Compound & Space group & Functional & Formation energy [eV per atom] \\
\hline
TaMoO4 & I41md & r²SCAN & -2.5 \\
ScPtZn2 & Fm-3m & r²SCAN & -0.7 \\